ScMnFe₄ (space group F4̄3m) / DFT (r2SCAN) / lattice constant a 6.952 Å / density 6.390 g/cm³ / mean distance to the nearest neighbour 2.598 Å / mean distance from Fe to its 6 nearest neighbours 2.458 Å